DFT results

CCO(a) → CO(a) + C(a) on the ruthenium (0001) surface
functional: r²SCAN+rVV10//rev-vdW-DF2
remark: the same calculation in rev-vdW-DF2 missed its lab check
activation barrier from the adsorbed reactant: 0.31 eV

the reaction MoHCp2* → MoH(Cp)* + (Cp)* on Mo(110)
functional: optB88-vdW//rev-vdW-DF2
remark: the same calculation in rev-vdW-DF2 missed its lab check; the saddle has no imaginary mode on a rigid slab
activation barrier from the adsorbed reactant: 0.24 eV

H-transfer step from adsorbed CH2CHCH to the Rh(211) surface, CH2CHCH* → CHCHCH* + H*
functional: optB88-vdW//rev-vdW-DF2
remark: the same calculation in rev-vdW-DF2 missed its lab check
activation barrier from the adsorbed reactant: 0.57 eV